PBEsol+DMFT predicts that Os substituting for Ru in RuSn2 in I4/mcm (25% Os) has a largest paramagnetic-state d-shell local moment at long times of 0.154 Bohr magnetons and a largest equal-time local magnetic moment of any d shell of 1.456 Bohr magnetons.

r2SCAN+rVV10 predicts that cobalt at the chromium position (Co_{Cr}) in chromium platinum phosphide CrPt5P in P4/mmm, tetragonal (1 of 4 replaced) (remark: doubtful: it includes the strain energy of another functional's geometry) has a substitutional energy of 0.80 eV.

TM gives phosphorus at the sulfur position (P_{S}) in Ac2SH4 in R-3m, rhombohedral (1 of 7 replaced) a total spin moment per cell of 1 Bohr magnetons and a highest spin magnetic moment among all atomic sites of 0.284 Bohr magnetons.

DFT (PBEsol) predicts that the (110) surface of CaAgGe2 in Pnma (9.2 Å film) (remark: doubtful) has a D(E) averaged from about 0.2 eV below to about 0.2 eV above EF of 0.343 states/eV per atom.

DFT (PBEsol) predicts that the Mg-Hf-Zn compound MgHfZn in P4/nmm, tetragonal has a D(E) averaged from about 0.2 eV below to about 0.2 eV above EF of 0.598 states/eV per atom.

hybrid DFT (HSE06) gives the zirconium palladium indium antimonide Zr2Pd2InSb in I-42d, tetragonal (remark: doubtful) a me* of 0.44 m_e.

HSEsol gives a (100)-oriented Al2BP2As surface in I-4m2, tetragonal (t_film = 7.3 Å) a calculated electronic band gap of 0.80 eV.

DFT (r2SCAN) predicts that aluminum at the gallium position (Al_{Ga}) in titanium gallium nitride Ti10Ga6N in P-31m, trigonal (with 8.33% aluminum) has a D(E) averaged from about 0.4 eV below to about 0.4 eV above EF of 0.849 states/eV per atom.

r2SCAN+D3(BJ) gives a neutral S vacancy in HfTaSSe3 in P3m1 (24-atom cell) a D(E) averaged from about 0.4 eV below to about 0.4 eV above EF of 0.279 states/eV per atom.

DFT (LDA) gives a neutral gallium monovacancy (V_{Ga}) (site 1 of 3) in indium gallium antimonide In4Ga3Sb7 in Cm, monoclinic (42-atom simulation cell) a total spin moment per cell of 0.945 Bohr magnetons and a highest spin magnetic moment among all atomic sites of 0.227 Bohr magnetons.

optB88-vdW predicts that the scandium indium gallium nitride Sc2In2GaN5 in Immm, orthorhombic (remark: doubtful) has a hole effective mass mh* harmonically averaged over directions of 0.483 m_e.

SevenNet-0 (machine-learned potential) predicts that Ir4CuAl5 in P4/mmm has a heat of formation of -0.83 eV per atom.

AM05 predicts that germanium at the antimony position (Ge_{Sb}) in MgKSbCl6 in P312, trigonal (with 25% germanium) has a total spin moment per cell of 1 Bohr magnetons and a highest spin magnetic moment among all atomic sites of 0.278 Bohr magnetons.

hybrid DFT (HSE06) gives a (001) slab of Mg-Rh-In compound MgRhIn2 in Cmcm, orthorhombic (t_film = 4.2 Å) (remark: doubtful) a D(E) averaged from about 0.2 eV below to about 0.2 eV above EF of 0.794 states/eV per atom.

MACE-MPA-0 (machine-learned potential) gives germanium at the tin position (Ge_{Sn}) in lanthanum tin antimonide La4SnSb2 in I-42d, tetragonal (1 of 4 replaced) a substitutional energy of -0.06 eV.

DFT (PBEsol) predicts that a neutral yttrium monovacancy (V_{Y}) (site 2 of 3) in yttrium hafnium nitride Y5HfN6 in C2/m, monoclinic (36-atom cell, μi = μi(pure element)) has an E_f of 5.63 eV.